Crystal, Space group, System, Method, Remark, Result
CaSc2SiN4, No. 63, "V_Sc (q = 0), supercell size: 48 atoms", DFT-PBEsol, "doubtful: the moment doesn't fit the electron count, so bands are partly filled on this k-mesh", theoretical widest gap near the Fermi level 1.200 eV; theoretical gap between filled and empty levels 0.000 eV
(001) Cu2Al surface, No. 63, 6.4 Å thick film, MACE-MPA-0 (machine-learned potential), -, surface energy 1.1 J/m²